{"compound": "IGZO", "space_group": "P2/m, monoclinic", "system": "complex of a native O interstitial and a native O interstitial, Ga and Zn ordered in rows, charge -2, on the O site with 2 Ga at 1.89 to 1.90 Å and 2 Zn at 1.99 to 2.34 Å, atom: Zn with 6 O at 1.98 to 2.48 Å, 2.1 Å from the defect", "method": "PBEsol ΔSCF on r²SCAN geometries", "remark": "such values missed their lab check, which had only other elements", "binding-energy shift of the Zn 2p photoemission peak from its position in the defect-free material [eV]": -0.88}
{"compound": "amorphous 1:3:6 indium-gallium-zinc oxide", "system": "Zn atom (neighbours O at 1.85, 1.89 and 1.95 Å; nearest metal Zn at 2.57 Å; 2.62 Å from the defect) at an O vacancy (charge +2; the missing O was bonded to 1 Ga and 3 Zn; nearest metals Zn at 2.1 Å, Ga at 2.3 Å, Zn at 2.5 Å, Zn at 2.6 Å and Zn at 3.1 Å)", "method": "LAK ΔSCF on r²SCAN geometries", "remark": "not checked against measurements; a learned potential made the glass; includes a lasting rearrangement of the glass; without the cell's charged background, about 0.2 eV higher per unit of positive charge", "Zn 2p binding energy relative to the average for zinc in the defect-free film [eV]": 0.54}
{"compound": "amorphous In-Ga-Zn oxide (In:Ga:Zn = 5:1:3)", "system": "Zn atom (neighbours O at 1.95, 1.95, 1.95 and 2.05 Å; nearest metal In at 2.92 Å), defect-free, quenched sample 1", "method": "r²SCAN ΔSCF", "remark": "not checked against measurements; a learned potential made the glass", "Zn 2p binding energy relative to the average for zinc in the defect-free film [eV]": 0.15}
{"compound": "amorphous 1:1:2 indium-gallium-zinc oxide", "system": "Zn atom (with a share of the trapped electrons; neighbours O at 1.91, 1.95 and 2.02 Å; nearest metal In at 2.60 Å; 2.06 Å from the defect) at an O vacancy holding one H (charge -1; as H on metal; the missing O was bonded to 2 Ga and 1 Zn; nearest metals In at 1.8 Å, Zn at 2.1 Å, Ga at 2.7 Å, In at 3.0 Å and Ga at 3.1 Å)", "method": "r²SCAN ΔSCF", "remark": "not checked against measurements; a learned potential made the glass; it may ionize in a larger cell; metals trap two of the electrons, and in HSE06 such forms are almost never as stable as charge +1; without the cell's charged background, about 0.2 eV higher per unit of positive charge", "Zn 2p binding energy relative to the average for zinc in the defect-free film [eV]": -0.37}
{"compound": "a-In-Zn-O (cation ratio In:Zn = 1:3)", "system": "Zn atom (with a share of the trapped electrons; neighbours O at 1.98, 2.01 and 2.01 Å; nearest metal Zn at 2.45 Å; 2.57 Å from the defect) at interstitial H (charge -1; as a hydroxyl; nearest metals Zn at 2.3 Å, Zn at 2.5 Å, Zn at 2.6 Å, In at 2.7 Å and Zn at 3.0 Å)", "method": "r²SCAN ΔSCF", "remark": "not checked against measurements; a learned potential made the glass; it may ionize in a larger cell; metals trap two of the electrons, and in HSE06 such forms are almost never as stable as charge +1; without the cell's charged background, about 0.2 eV higher per unit of positive charge", "Zn 2p binding energy relative to the average for zinc in the defect-free film [eV]": -0.64}
{"compound": "amorphous 10:1:1 indium-gallium-zinc oxide", "system": "Zn atom (neighbours O at 2.05, 2.11, 2.12, 2.17 and 2.23 Å; H at 1.82 Å; nearest metal In at 2.89 Å; 1.82 Å from the defect) at interstitial H (charge -1; as H on metal; nearest metals Zn at 1.8 Å, In at 2.0 Å, In at 2.1 Å, Zn at 3.2 Å and In at 3.3 Å)", "method": "LAK ΔSCF on r²SCAN geometries", "remark": "not checked against measurements; a learned potential made the glass; usually not the lowest form at this charge; without the cell's charged background, about 0.2 eV higher per unit of positive charge", "Zn 2p binding energy relative to the average for zinc in the defect-free film [eV]": 0.02}
{"compound": "a-In-Zn-O (cation ratio In:Zn = 1:1)", "system": "Zn atom (neighbours O at 1.91, 1.96, 1.97 and 2.04 Å; nearest metal In at 2.91 Å; 3.96 Å from the defect) at interstitial H (charge +1; as a hydroxyl; nearest metals In at 2.3 Å, Zn at 2.5 Å, In at 2.6 Å, In at 2.6 Å and In at 2.9 Å)", "method": "r²SCAN ΔSCF", "remark": "not checked against measurements; a learned potential made the glass; without the cell's charged background, about 0.2 eV higher per unit of positive charge", "Zn 2p binding energy relative to the average for zinc in the defect-free film [eV]": 0.08}
{"compound": "amorphous 1:3:2 indium-gallium-zinc oxide", "system": "Zn atom (neighbours O at 1.94, 1.95, 1.95 and 2.06 Å; nearest metal Ga at 3.10 Å; 2.58 Å from the defect) at interstitial H (charge +1; as a hydroxyl; nearest metals Zn at 2.5 Å, In at 2.5 Å, Ga at 2.5 Å, Zn at 2.6 Å and In at 2.7 Å)", "method": "HSE06 ΔSCF on r²SCAN geometries", "remark": "not checked against measurements; a learned potential made the glass; without the cell's charged background, about 0.2 eV higher per unit of positive charge", "Zn 2p binding energy relative to the average for zinc in the defect-free film [eV]": 0.22}
{"compound": "amorphous Ga-Zn oxide (Ga:Zn = 1:2)", "system": "Zn atom (with a share of the trapped electrons; neighbours O at 1.96, 2.07 and 2.13 Å; nearest metal Zn at 2.36 Å; 4.11 Å from the defect) at interstitial H (charge -1; as a hydroxyl; nearest metals Zn at 2.4 Å, Ga at 2.4 Å, Zn at 2.4 Å, Zn at 2.7 Å and Zn at 2.7 Å)", "method": "LAK ΔSCF on r²SCAN geometries", "remark": "not checked against measurements; a learned potential made the glass; metals trap two of the electrons, and in HSE06 such forms are almost never as stable as charge +1; without the cell's charged background, about 0.2 eV higher per unit of positive charge", "Zn 2p binding energy relative to the average for zinc in the defect-free film [eV]": -0.17}
{"compound": "amorphous 2:1:2 indium-gallium-zinc oxide", "system": "Zn atom (neighbours O at 1.93, 1.96, 2.03 and 2.06 Å; nearest metal Zn at 2.97 Å; 2.26 Å from the defect) at an O vacancy (charge +2; the missing O was bonded to 1 In, 1 Ga and 1 Zn; nearest metals Zn at 2.3 Å, Ga at 2.7 Å, In at 3.0 Å, In at 3.1 Å and Ga at 3.4 Å)", "method": "HSE06 ΔSCF on r²SCAN geometries", "remark": "not checked against measurements; a learned potential made the glass; without the cell's charged background, about 0.2 eV higher per unit of positive charge", "Zn 2p binding energy relative to the average for zinc in the defect-free film [eV]": 0.13}
{"compound": "amorphous Ga-Zn oxide (Ga:Zn = 1:5)", "system": "Zn atom (neighbours O at 1.93, 1.93 and 2.01 Å; H at 1.78 Å; nearest metal Zn at 2.71 Å; 1.78 Å from the defect) at an O vacancy holding one H (charge +1; as H on metal; the missing O was bonded to 4 Zn; nearest metals Zn at 1.8 Å, Zn at 1.9 Å, Zn at 1.9 Å, Zn at 2.7 Å and Ga at 3.8 Å)", "method": "r²SCAN ΔSCF", "remark": "not checked against measurements; a learned potential made the glass; without the cell's charged background, about 0.2 eV higher per unit of positive charge", "Zn 2p binding energy relative to the average for zinc in the defect-free film [eV]": 0.51}
{"compound": "amorphous 1:2:1 indium-gallium-zinc oxide", "system": "Zn atom (neighbours O at 1.92, 1.95 and 1.99 Å; H at 1.73 Å; nearest metal Zn at 2.98 Å; 1.73 Å from the defect) at an O vacancy holding one H (charge -1; as H on metal; the missing O was bonded to 1 In, 2 Ga and 1 Zn; nearest metals Zn at 1.8 Å, In at 2.2 Å, Ga at 2.4 Å, Ga at 3.1 Å and Zn at 3.4 Å)", "method": "LAK ΔSCF on r²SCAN geometries", "remark": "not checked against measurements; a learned potential made the glass; it may ionize in a larger cell; metals trap two of the electrons, and in HSE06 such forms are almost never as stable as charge +1; without the cell's charged background, about 0.2 eV higher per unit of positive charge", "Zn 2p binding energy relative to the average for zinc in the defect-free film [eV]": 0.00}
{"compound": "wurtzite zinc oxide", "system": "complex of a vacancy on the O sublattice and a Cu-on-Zn substitution, charge -1, atom: Zn with 4 O at 1.95 to 1.99 Å, 3.2 Å from the defect", "method": "r²SCAN ΔSCF", "remark": "such values missed their lab check, which had only other elements", "binding-energy shift of the Zn 2p photoemission peak from its position in the defect-free material [eV]": -0.48, "initial-state contribution to the Zn 2p core-level shift relative to the perfect crystal [eV]": -0.45, "core-hole screening component of the zinc 2p XPS chemical shift vs. the defect-free crystal [eV]": -0.03}
{"compound": "amorphous 2:1:1 indium-gallium-zinc oxide", "system": "Zn atom (neighbours O at 1.96, 2.00, 2.07, 2.14 and 2.15 Å; nearest metal In at 2.96 Å; 2.23 Å from the defect) at an O vacancy (charge +2; the missing O was bonded to 2 In, 1 Ga and 1 Zn; nearest metals Zn at 2.2 Å, Ga at 2.4 Å, In at 2.4 Å, In at 2.6 Å and Zn at 3.5 Å)", "method": "r²SCAN ΔSCF", "remark": "not checked against measurements; a learned potential made the glass; without the cell's charged background, about 0.2 eV higher per unit of positive charge", "Zn 2p binding energy relative to the average for zinc in the defect-free film [eV]": 0.24}
{"compound": "amorphous InGaZnO4 capped with amorphous SiO2", "system": "Zn atom (bonded to 3 O at 1.90 to 1.95 Å; 3.5 Å into the amorphous InGaZnO4 from the interface) in a stack", "method": "r²SCAN ΔSCF on HSE06 geometries", "remark": "atoms' shifts narrowly missed their lab check; one small model of the interface", "Zn 2p core-level shift with respect to the mean binding energy in the a-InGaZnO4 interior [eV]": 0.22}
{"compound": "amorphous In-Zn oxide (In:Zn = 1:2)", "system": "Zn atom (neighbours O at 1.95, 1.99, 2.06 and 2.09 Å; nearest metal Zn at 2.89 Å), defect-free, quenched sample 1", "method": "r²SCAN ΔSCF", "remark": "not checked against measurements; a learned potential made the glass", "Zn 2p binding energy relative to the average for zinc in the defect-free film [eV]": 0.35}
{"compound": "amorphous In-Ga-Zn oxide (In:Ga:Zn = 5:1:6)", "system": "Zn atom (neighbours O at 1.94, 1.97, 1.97 and 2.10 Å; nearest metal In at 3.05 Å; 2.45 Å from the defect) at interstitial H (charge +1; as a hydroxyl; nearest metals Zn at 2.3 Å, Zn at 2.5 Å, In at 2.5 Å, In at 2.7 Å and In at 2.9 Å)", "method": "r²SCAN ΔSCF", "remark": "not checked against measurements; a learned potential made the glass; without the cell's charged background, about 0.2 eV higher per unit of positive charge", "Zn 2p binding energy relative to the average for zinc in the defect-free film [eV]": 0.60}
{"compound": "amorphous In-Ga-Zn oxide (In:Ga:Zn = 4:2:3)", "system": "Zn atom (neighbours O at 1.87, 1.90, 1.96 and 2.28 Å; nearest metal Zn at 3.01 Å; 2.19 Å from the defect) at an O vacancy (charge +2; the missing O was bonded to 1 In, 1 Ga and 1 Zn; nearest metals Zn at 2.2 Å, In at 2.2 Å, Ga at 2.3 Å, Zn at 3.3 Å and In at 3.4 Å)", "method": "HSE06 ΔSCF on r²SCAN geometries", "remark": "not checked against measurements; a learned potential made the glass; without the cell's charged background, about 0.2 eV higher per unit of positive charge", "Zn 2p binding energy relative to the average for zinc in the defect-free film [eV]": 0.36}
{"compound": "amorphous HfO2 on amorphous InGa3Zn2O8", "system": "Zn atom (bonded to 4 O at 1.93 to 2.07 Å; 6.7 Å into the amorphous InGa3Zn2O8 from the interface) in a stack", "method": "PBEsol ΔSCF on HSE06 geometries", "remark": "atoms' shifts narrowly missed their lab check; one small model of the interface", "Zn 2p core-level shift with respect to the mean binding energy in the a-InGa3Zn2O8 interior [eV]": 0.02, "initial-state component of the zinc 2p chemical shift from the mean peak position inside the amorphous InGa3Zn2O8 [eV]": -0.04, "final-state contribution to the Zn 2p core-level shift relative to the mean line inside the amorphous InGa3Zn2O8 [eV]": 0.06}
{"compound": "a-In-Zn-O (cation ratio In:Zn = 1:5)", "system": "Zn atom (neighbours O at 1.84, 1.87 and 1.92 Å; nearest metal Zn at 2.89 Å; 2.66 Å from the defect) at an O vacancy (charge +2; the missing O was bonded to 3 In and 2 Zn; nearest metals In at 2.5 Å, In at 2.5 Å, Zn at 2.5 Å, In at 2.6 Å and Zn at 2.7 Å)", "method": "r²SCAN ΔSCF", "remark": "not checked against measurements; a learned potential made the glass; without the cell's charged background, about 0.2 eV higher per unit of positive charge", "Zn 2p binding energy relative to the average for zinc in the defect-free film [eV]": 0.62}
{"compound": "amorphous In-Ga-Zn oxide (In:Ga:Zn = 1:1:4)", "system": "Zn atom (neighbours O at 1.91, 1.91, 1.93 and 2.13 Å; nearest metal Zn at 2.71 Å), defect-free, quenched sample 4", "method": "r²SCAN ΔSCF", "remark": "not checked against measurements; a learned potential made the glass", "Zn 2p binding energy relative to the average for zinc in the defect-free film [eV]": 0.03}
{"compound": "amorphous In-Ga-Zn oxide (In:Ga:Zn = 4:1:1)", "system": "Zn atom (neighbours O at 2.00, 2.01, 2.07, 2.11 and 2.16 Å; nearest metal In at 2.81 Å), defect-free, quenched sample 3", "method": "r²SCAN ΔSCF", "remark": "not checked against measurements; a learned potential made the glass", "Zn 2p binding energy relative to the average for zinc in the defect-free film [eV]": 0.05}
{"compound": "amorphous 2:2:1 indium-gallium-zinc oxide", "system": "Zn atom (neighbours O at 1.97, 2.00, 2.02 and 2.04 Å; nearest metal Ga at 3.03 Å), defect-free, quenched sample 5", "method": "r²SCAN ΔSCF", "remark": "not checked against measurements; a learned potential made the glass", "Zn 2p binding energy relative to the average for zinc in the defect-free film [eV]": 0.13}
{"compound": "a-Ga-Zn-O (cation ratio Ga:Zn = 1:1)", "system": "Zn atom (neighbours O at 1.80, 1.88 and 1.98 Å; nearest metal Zn at 2.71 Å; 2.51 Å from the defect) at an O vacancy (charge +2; the missing O was bonded to 2 Ga and 2 Zn; nearest metals Ga at 1.8 Å, Ga at 2.4 Å, Zn at 2.5 Å, Zn at 2.8 Å and Zn at 2.8 Å)", "method": "LAK ΔSCF on r²SCAN geometries", "remark": "not checked against measurements; a learned potential made the glass; includes a lasting rearrangement of the glass; without the cell's charged background, about 0.2 eV higher per unit of positive charge", "Zn 2p binding energy relative to the average for zinc in the defect-free film [eV]": 0.39}
{"compound": "amorphous 3:1:2 indium-gallium-zinc oxide", "system": "Zn atom (neighbours O at 1.93, 1.98 and 2.01 Å; H at 1.68 Å; nearest metal In at 2.98 Å; 1.68 Å from the defect) at interstitial H (charge -1; as H on metal; nearest metals Zn at 1.7 Å, In at 1.9 Å, Ga at 2.4 Å, Zn at 3.2 Å and In at 3.3 Å)", "method": "r²SCAN ΔSCF", "remark": "not checked against measurements; a learned potential made the glass; usually not the lowest form at this charge; without the cell's charged background, about 0.2 eV higher per unit of positive charge", "Zn 2p binding energy relative to the average for zinc in the defect-free film [eV]": -0.04}
{"compound": "amorphous 2:1:3 indium-gallium-zinc oxide", "system": "Zn atom (neighbours O at 1.91, 1.94, 2.00 and 2.03 Å; nearest metal Ga at 2.90 Å; 2.27 Å from the defect) at an O vacancy (charge +2; the missing O was bonded to 1 In and 2 Zn; nearest metals Zn at 2.2 Å, Zn at 2.3 Å, In at 2.4 Å, Zn at 3.1 Å and In at 3.1 Å)", "method": "LAK ΔSCF on r²SCAN geometries", "remark": "not checked against measurements; a learned potential made the glass; without the cell's charged background, about 0.2 eV higher per unit of positive charge", "Zn 2p binding energy relative to the average for zinc in the defect-free film [eV]": 0.12}
{"compound": "amorphous 3:1:1 indium-gallium-zinc oxide", "system": "Zn atom (neighbours O at 1.88, 1.94, 1.96 and 2.02 Å; nearest metal Ga at 2.90 Å), defect-free, quenched sample 3", "method": "r²SCAN ΔSCF", "remark": "not checked against measurements; a learned potential made the glass", "Zn 2p binding energy relative to the average for zinc in the defect-free film [eV]": 0.08}